We ran HSE06 on missing N atom near the interface of a Si₃N₄ film on GaN(1-100) (2.5 Å from interface 2 in a-Si₃N₄, coordinated by 3 Si) (remark: one site in one model; a metastable level; not converged with the cell's size; this method missed its lab check) and found that its vertical level above valence band of GaN (charge +3 to +2) is 2.95 eV, its relaxation energy after the vertical transition (charge +3 to +2) is 1.40 eV and its mass-weighted displacement ΔQ between the charge states (+3/+2) is 3.5 amu^½ Å. We ran HSE06 on C on P's site next to O on P's site in zinc-blende InP [F-43m] (in its lowest form at each charge) and found that its change in formation energy at a hydrostatic volume change of -1.5% (charge 0) is -224 meV, its change in formation energy at a hydrostatic volume change of +1.5% (charge 0) is 210 meV, its change in formation energy at -2% biaxial strain in the (001) plane in the most favourable orientation (charge 0) is -308 meV, its change in formation energy at +2% biaxial strain in the (001) plane in the most favourable orientation (charge 0) is 212 meV, its change in formation energy at -1% strain under uniaxial stress along [110] in the most favourable orientation (charge 0) is -98 meV and its change in formation energy at +1% strain under uniaxial stress along [110] in the most favourable orientation (charge 0) is 17 meV. We ran rev-vdW-DF2 on the reaction Rh(EtCp)(cod)* → Rh(cod)* + (EtCp)* on Rh(111) precovered with 1.3 (EtCp) per nm² (1.57 nm² cell, cod: 1,5-cyclooctadiene) (remark: this method missed its lab check on clean surfaces' barriers; the path may rise further; only an estimate, as no saddle converged) and found that its activation barrier from the adsorbed reactant is 0.92 eV. When an extra Br atom in amorphous Ru50Ta50 (in one cell, at the most stable site, with nearby atoms Ru 2.56, Ta 2.60, Ta 2.66, Ta 2.69, Ru 2.80, Ru 2.84, Ta 2.84, Ta 3.06 Å away, without zero-point energy) is calculated with r2SCAN (remark: not checked against measurements; a most stable site has a host atom moved to another place, and a lower one may have been missed; a learned potential made the glass), the solution energy at the most stable site (per atom, from Br2 gas) is 1.95 eV. We ran optB88-vdW//rev-vdW-DF2 on the formation of CH₃O* and H* from CH₃OH* on the Ru(0001) slab with Cp preadsorbed at a surface density of 1.9 nm⁻² (A = 1.59 nm²) (remark: not checked against measurements) and found that its reaction energy (each species adsorbed separately) is -0.67 eV. When a hydrogen–carbon defect pair (Hᵢ–C_{N}) in β-Si₃N₄ [P6₃/m] (nitrogen site having 3 silicon neighbours, mean distance 1.74 Å, excess of spin-up over spin-down worth 1 μB at charge -1 and 0 μB at charge -2, charge -2 relaxed to a metastable form) is calculated with DD-r2SCAN (remark: one charge is never the lowest (negative U); the pair isn't bound at some charges; such values missed their lab check), the vertical photoionization energy (electron release from charge -2) is 2.89 eV and the vertical emission energy if radiative (hole capture at charge -2) is 4.06 eV. When a bromine-for-oxygen substitution (Br_{O}) in normal spinel Al₂MgO₄ is calculated with HSE06 (remark: a charge may not be stable; the carriers may be the host's own; the host's gap may be too narrow; this method missed its lab check), the transition level above valence band (+2/+1) is 0.10 eV and the transition level below conduction band (+2/+1) is 7.09 eV. When an In atom (bonded to 5 O; to 4 O without the defect; 3.25 Å from the defect) at an O vacancy holding one H (charge -1; as H on metal; the missing O was bonded to 3 In; nearest metals In at 1.7 Å, In at 1.9 Å, In at 2.2 Å, In at 3.3 Å and In at 3.7 Å) in In₂O₃ (amorphous) is calculated with r2SCAN (remark: such values missed their lab check, which had only other elements; a learned potential made the glass; the structure isn't a minimum in HSE06; it may ionize in a larger cell; metals trap two of the electrons, and in HSE06 such forms are almost never as stable as charge +1), the quadrupole coupling C_Q of ¹¹⁵In is -165 MHz and the field-gradient asymmetry η is 0.66. When an O-vacancy defect near the Al-doped HfO₂/SiO₂/Si(001) interfaces (0.8 Å into the amorphous SiO2 from interface 2, the first interface of SiO2 with HfO2, total charge 0, reaction: Si-Si + H2O → Si-OH + H-Si) is calculated with r2SCAN+rVV10 (remark: one path at one site in one model; an end point may not be fully relaxed; not checked against measurements), the energy of the initial state relative to the neutral site alone and H2O in the gas is -0.15 eV, the energy of the transition state relative to the neutral site alone and H2O in the gas is 1.42 eV and the energy of the final state relative to the neutral site alone and H2O in the gas is -1.45 eV. We ran r2SCAN+rVV10 on a gain peak (mostly the Si-H stretch of SiH bonded to three Si) in the infrared difference spectrum (after less before, reacting groups only, field normal to the surface, 20 cm-1 line width) of the step PH3(g) → PH2* + H* (at two bonded surface atoms (bare Ge and bare Ge)) on otherwise H-covered Si(110) (1.3 nm² cell) (remark: not checked against measurements; the product may have lower forms) and found that its infrared intensity gained (per cell, as that of one line of the same height) is 17 km/mol. We ran LAK with a full core hole on r2SCAN geometries on an O atom (of a hydroxyl; neighbours Ga at 2.00 Å (which has 6 O), In at 2.14 Å (6 O); H at 0.979 Å; 0.98 Å from the defect) at interstitial H (charge +1; as a hydroxyl; nearest metals Ga at 2.5 Å, In at 2.5 Å, Ga at 2.7 Å, In at 2.7 Å and Ga at 3.0 Å) in amorphous In-Ga mixed oxide with a molar In-to-Ga ratio of 3:1 (1 eV line broadening, absolute energy scale set by the measured peak of ZnO) (remark: not checked against measurements; a learned potential made the glass; includes a lasting rearrangement of the glass) and found that its peak cross-section of the O K-edge absorption (1st of 2 peaks) is 1.33 Mb and its peak cross-section of the O K-edge absorption (2nd of 2 peaks) is 1.21 Mb. When Si–O bond cleavage at SiF₂-O in the SiF₂O(SiH₂O) ring (a cluster model of strained SiO₂) by H₃PO₄ in aqueous solution (3 additional explicit water molecules, 1 M etchant, associative mechanism) is calculated with B3LYP-D4/C-PCM (remark: this method missed its lab check), the Gibbs energy rise at 25 °C (between the two points that set ωB97M-V's barrier) is 51.1 kJ/mol. When SiH₂I₂ + SiCl(CH₃)₃ → SiHClI₂ + SiH(CH₃)₃ (gas-phase ligand exchange) is calculated with transition-state theory with Eckart tunneling on ωB97M-V//ωB97X-D3(BJ) (remark: not checked against measurements), the log10 of the rate constant in cm³ molecule⁻¹ s⁻¹ (100 °C, high-pressure limit) is -39.7, the log10 of the rate constant in cm³ molecule⁻¹ s⁻¹ (200 °C, high-pressure limit) is -34.5, the log10 of the rate constant in cm³ molecule⁻¹ s⁻¹ (300 °C, high-pressure limit) is -31.1 and the log10 of the rate constant in cm³ molecule⁻¹ s⁻¹ (400 °C, high-pressure limit) is -28.8. When a freestanding 0.66 nm (101) film of Pt₂Si [I4/mmm] (slab of 6 atomic layers cleaved to leave Pt 0.82 Å above the underlying Si plane on each face) is calculated with PBEsol + non-self-consistent spin-orbit coupling on rescaled r2SCAN geometries, the density of states at the Fermi level is 0.255 states/(eV atom). When transfer of the cyclo-C(CH₂CH₂)CHCHCHCH ligand from the Mo adatom of Mo(cyclo-C(CH₂CH₂)CHCHCHCH)* to the Mo(110) surface is calculated with rev-vdW-DF2 (remark: this method missed its lab check; an adsorbate's ring lies on the surface, and has nearly left its metal; the barrier may be far too high, as the path may not begin at the reactant's lowest pose), the activation barrier from the adsorbed reactant is 0.52 eV. We ran HSE06 on r2SCAN+rVV10 geometries on 2L WSSe (SWSe–SeWS, AbA BcB stacking) (with +4% biaxial strain applied, stacking notation starts at the bottom, capitals mark anions) (remark: not checked against measurements) and found that its calculated band gap is 1.09 eV. When a rocksalt (RS) AlN supercell with 6.25 substitutional Mg atoms per 100 cation sites and 2.08 compensating vacancies per 100 N sites (relaxed lattice parameters and positions (zero stress), one Al₄₅Mg₃N₄₇ SQS, no configurational averaging) is calculated with r2SCAN (remark: the same calculation in r2SCAN+rVV10 missed its lab check), the energy relative to the wurtzite phase is 268.8 meV per formula unit. We ran DD-PBE0 on HSE06 geometries on a substitutional vanadium atom in C [Fd-3m] (charge 0, spin 1/2, about D2d symmetry, nucleus: V with 12 C at 1.81 to 2.58 Å, part of the defect and with the most spin) (remark: not checked against measurements) and found that its quadrupole coupling eQVzz/h of ⁵¹V is -6.17 MHz. We ran r2SCAN on HSE06 geometries on a vacancy–lithium defect pair (V_{N}–Li_{Al}) in 2H-AlN (charge +2, spin 1/2, about Cs symmetry, nucleus: Al with 4 N at 1.89 to 1.90 Å, 2.87 Å from the atom with the most spin) and found that its quadrupole coupling eQVzz/h of ²⁷Al is 1.36 MHz and its net spin on the atom (in its Voronoi cell) is -0.004 electrons. When an O atom (neighbours Ga at 1.84 Å (which has 4 O), Zn at 2.00 Å (4 O), In at 2.07 Å (6 O)) in amorphous In-Ga-Zn oxide (In:Ga:Zn = 1:2:1) (defect-free, quenched sample 6, 1 eV broadening, energy scale calibrated to ZnO's measured peak) is calculated with r2SCAN with half a core hole (remark: not checked against measurements; a learned potential made the glass), the peak cross-section of the O K-edge absorption (1st of 5 peaks) is 1.04 Mb, the peak cross-section of the O K-edge absorption (2nd of 5 peaks) is 0.96 Mb, the peak cross-section of the O K-edge absorption (3rd of 5 peaks) is 0.74 Mb, the peak cross-section of the O K-edge absorption (4th of 5 peaks) is 0.78 Mb and the peak cross-section of the O K-edge absorption (5th of 5 peaks) is 0.45 Mb. We ran transition-state theory with Eckart tunneling on PW6B95-D3(BJ)//ωB97X-D3(BJ) on the gas-phase protolysis Ru(CH2CHCH2)2(cod) + CH3OH → Ru(CH2CHCH2)(CH3O)(cod) + CH3CHCH2 (cod: 1,5-cyclooctadiene) (remark: the same calculation in ωB97M-V missed its lab check on rates) and found that its log10 of the rate constant in cm³ molecule⁻¹ s⁻¹ (100 °C, high-pressure limit) is -26.6, its log10 of the rate constant in cm³ molecule⁻¹ s⁻¹ (200 °C, high-pressure limit) is -24.1, its log10 of the rate constant in cm³ molecule⁻¹ s⁻¹ (300 °C, high-pressure limit) is -22.4 and its log10 of the rate constant in cm³ molecule⁻¹ s⁻¹ (400 °C, high-pressure limit) is -21.2. We ran binary-encounter-Bethe (BEB) theory on G0W0 levels//ωB97X-D3(BJ) on gaseous Zn(NHMe)2 (name: bis(methylamido)zinc) (remark: this method missed its lab check) and found that its peak total electron-impact ionization cross section is 14.4 Å². We ran HSE06 on a Ga DB (As_2O back-bonded) near Al₂O₃/In₀.₅Ga₀.₅As(001) with cation termination (0.5 Å into the In0.5Ga0.5As from interface 2, the lower cation-terminated (001) face of In0.5Ga0.5As against Al2O3, total charge 0, reaction: Ga-H → bare Ga + H on a nearby anion) (remark: one path at one site in one model; not checked against measurements) and found that its forward barrier is 1.19 eV. When a cerium-for-gallium substitution (Ce_{Ga}) in zinc blende GaP is calculated with DD-RSH-CAM (remark: not checked against measurements), the highest stable charge is 1 e and the lowest stable charge is 0.00 e. We ran r2SCAN on As on Si's site at the Si core of the 90° Shockley partial in SiC [F-43m] (Burgers vector 1/6⟨112⟩, line along ⟨110⟩, glide plane (111), core structure: glide set, with the double-period reconstruction, one defect per 12.3 Å of line) and found that its distance from As to its nearest atom (at the core, charge +1) is 1.92 Å, its Löwdin charge of As (at the core, charge +1) is 0.82 e, its distance of its best site from the core's centre (charge +1) is 2.8 Å and its excess Voronoi volume of its best site in the clean core (charge +1) is 13.0 %. We ran r2SCAN with semicore states on an O atom (bonded to 1 In and 2 Ga at 1.87 to 2.21 Å) in amorphous In-Ga-Zn oxide (In:Ga:Zn = 3:2:1) (defect-free, quenched sample 7) (remark: such values missed their lab check; a learned potential made the glass) and found that its quadrupole coupling C_Q of ¹⁷O is 5.70 MHz. We ran TASK on r2SCAN geometries on heavily beryllium-doped SiGe (F-43m, 1.5×10²¹ dopant atoms/cm³ on 6.25% of the silicon sites) (periodically doped ordered alloy, neutral impurities, r2SCAN cell parameters from before doping, excluding SOC) (remark: not checked against measurements) and found that its energy of the conduction valley at L relative to the band edge (undoped host) is 0.541 eV and its change on doping in the energy of the conduction valley at L relative to the band edge is 0.039 eV. We ran r2SCAN+rVV10//rev-vdW-DF2 on solid Mo(C12H10N3)2(NtBu)2 (C12H10N3 has SMILES c1ccc(N=N[N-]c2ccccc2)cc1) (molecular crystal, space group P21/c, 4 formula units per primitive cell) (remark: the same calculation in rev-vdW-DF2 missed its lab check on differences between like compounds) and found that its static sublimation energy (no vibrations) is 186.0 kJ/mol and its sublimation enthalpy at 298 K (estimated as the static energy minus 2RT) is 181.0 kJ/mol. When ScBr₃ + SiCl₄ → ScBr₂Cl + SiBrCl₃ (gas-phase ligand exchange) is calculated with transition-state theory with Eckart tunneling on ωB97M-V//ωB97X-D3(BJ) (remark: not checked against measurements), the log10 of the reaction probability per collision (100 °C, high-pressure limit) is -11.6, the log10 of the reaction probability per collision (200 °C, high-pressure limit) is -10.3, the log10 of the reaction probability per collision (300 °C, high-pressure limit) is -9.4 and the log10 of the reaction probability per collision (400 °C, high-pressure limit) is -8.8. We ran PBEsol on r2SCAN+rVV10 geometries on a free-standing (100) slab of nonpolar orthorhombic (Pbcn) Hf₀.₅Zr₀.₅O₂ with 6 cation layers (indexed using lattice parameters 4.9, 5.7 and 5.2 Å, Hf planes alternating with Zr planes, 1 exchange(s) of type O → 2 F per 30 Å² on each of the two surfaces) (remark: not checked against measurements; the bare film is only metastable) and found that its energy change from the bare film (per O replaced by 2 F, taking up HF and giving off H2O, negative if favorable) is -2.637 eV. When the reaction of Co(CH₂CHCH₂)(CO)₃ with SiH₂Cl₂ to form Co(SiHCl₂)(CO)₃ and CH₃CHCH₂ in the gas phase is calculated with ωB97X-D3(BJ) (remark: an atom bridges the metal and another atom in the product), the Co-Si distance (new bond in the first product) is 2.16 Å, the Co-Si Mayer bond order (new bond in the first product) is 0.91 and the Hirshfeld charge on the Co in the first product is -0.11 e. When R3m InGaZnO₄ with Br substituted for 1.56% of the O atoms (7.7×10²⁰ cm⁻³) (Ga/Zn layer-ordered crystal, charge-neutral dopants repeated periodically, Ga_1Zn_3-coordinated site, cell at the pristine-host r2SCAN lattice, spin-orbit omitted) is calculated with LAK on r2SCAN geometries (remark: not checked against measurements), the Fermi level above the conduction band edge is 0.976 eV.